Computed values

| Formula | Space group | Theory | Plasma energy of the free electrons [eV] |
|---|---|---|---|
| Y9Sn4Se10 | #8 | r2SCAN, from the optical spectrum | 3.49 |